DFT results

Q: What does RPBE give for cassiterite (tin dioxide) (-1.5% biaxial strain in the (001) plane)?
A: The strain-induced change in total energy is 4.956 meV/atom and the mean in-plane stress σ$_{∥}$ (positive = tensile) is -3.957 GPa.

Task: estimate the PET-OMat-S (machine-learned potential) result for PVO4 (space group Cmmm) (+2.4% biaxial strain in the (001) plane, other dimensions held).
Answer: strain-induced change in total energy 15.99 meV/atom and mean in-plane stress σ$_{∥}$ (positive = tensile) 10.85 GPa

Task: estimate the MACE-MPA-0 (machine-learned potential) result for PX-phase lead titanate (+1% uniaxial strain along [110]).
Answer: strain-induced change in total energy 0.338 meV/atom and uniaxial stress (tension positive) 0.691 GPa

Task: estimate the PBE result for Ca2SeTe (space group R-3m) (-1% biaxial strain in the (10-10) plane).
Answer: strain-induced change in total energy 1.626 meV/atom and mean in-plane stress σ$_{∥}$ (positive = tensile) -0.857 GPa

Q: What does Tersoff (force field) give for SiGe (space group Pmma, #51) (+1.2% uniaxial strain along [001])?
A: The strain-induced change in total energy is 1.000 meV/atom and the uniaxial stress (tension positive) is 1.260 GPa.

Task: estimate the PET-MAD-S 1.6 (machine-learned potential) result for TiTaRu$_{2}$ (space group P4/mmm, #123) (+1.5% shear strain between [100] and [001]).
Answer: strain-induced change in total energy 0.962 meV/atom and stress in shear 1.315 GPa

Q: What does PET-MAD-S 1.6 (machine-learned potential) give for Ta5N6 (space group P63/mcm) (-2% biaxial strain in the (0001) plane)?
A: The strain-induced change in total energy is 14.45 meV/atom and the mean in-plane stress σ$_{∥}$ (positive = tensile) is -10.76 GPa.

Task: estimate the PBEsol result for Co$_{4}$GeSi$_{3}$ (space group R3, #146) (-2.4% biaxial strain in the (10-10) plane).
Answer: strain-induced change in total energy 17.71 meV/atom and mean in-plane stress σ$_{∥}$ (positive = tensile) -10.92 GPa

Q: What does MACE-MPA-0 (machine-learned potential) give for RbLaIrO$_{4}$ (space group I4mm, #107) (+2% biaxial strain in the (100) plane, other dimensions held)?
A: The strain-induced change in total energy is 10.49 meV/atom and the mean in-plane stress σ$_{∥}$ (positive = tensile) is 5.318 GPa.

Q: What does GFN1-xTB (tight binding) give for SnSi2 (space group Cm) (+3.6% uniaxial strain along [100], other dimensions held)?
A: The strain-induced change in total energy is 13.01 meV/atom and the uniaxial stress (tension positive) is 4.493 GPa.

Task: estimate the PBE result for Ta3VO10 (space group Pm) (+2% biaxial strain in the (001) plane, other dimensions held).
Answer: strain-induced change in total energy 10.39 meV/atom and mean in-plane stress σ$_{∥}$ (positive = tensile) 6.010 GPa

Task: estimate the PBEsol result for InSbOF$_{5}$ (space group C2/m, #12) (+6.75% shear strain between [001] and [010]).
Answer: strain-induced change in total energy 2.575 meV/atom and stress in shear 0.781 GPa